Computed values

derived from G₀W₀@HSE06 gives BaMo<sub>3</sub>O<sub>10</sub> in P2<sub>1</sub>/c a G₀W₀ quasiparticle gap opening relative to HSE06 of 0.83 eV.
derived from G₀W₀@HSE06 gives Sm<sub>3</sub>GaO<sub>6</sub> in Cmc2<sub>1</sub> (remark: 4f levels left out) a G₀W₀ quasiparticle gap opening relative to HSE06 of 0.94 eV.
derived from G₀W₀@HSE06 predicts that body-centered tetragonal NbO<sub>2</sub> in I4<sub>1</sub>/a has a G₀W₀ quasiparticle gap opening relative to HSE06 of 0.28 eV.
derived from G₀W₀@HSE06 predicts that rock-salt BaO in Fm-3m has a G₀W₀ quasiparticle gap opening relative to HSE06 of 0.98 eV.
derived from G₀W₀@HSE06 gives Hg<sub>3</sub>Se<sub>2</sub>Cl<sub>2</sub> in I2<sub>1</sub>3 a G₀W₀ quasiparticle gap opening relative to HSE06 of 0.63 eV.
derived from G₀W₀@HSE06 gives Cd2Ga2Se5 in P21 a G₀W₀ quasiparticle gap opening relative to HSE06 of 0.49 eV.
derived from G₀W₀@HSE06 gives AlTa<sub>3</sub>O<sub>9</sub> in C2/c a G₀W₀ quasiparticle gap opening relative to HSE06 of 1.14 eV.
derived from G₀W₀@HSE06 predicts that wolframite-type MgWO<sub>4</sub> has a G₀W₀ quasiparticle gap opening relative to HSE06 of 0.85 eV.
derived from G₀W₀@HSE06 predicts that ThOTe in P4/nmm has a G₀W₀ quasiparticle gap opening relative to HSE06 of 0.67 eV.
derived from G₀W₀@HSE06 predicts that BiGaS<sub>3</sub> in P2<sub>1</sub>/m has a G₀W₀ quasiparticle gap opening relative to HSE06 of 0.49 eV.
derived from G₀W₀@HSE06 gives BaLaF<sub>5</sub> in C2/c a G₀W₀ quasiparticle gap opening relative to HSE06 of 2.23 eV.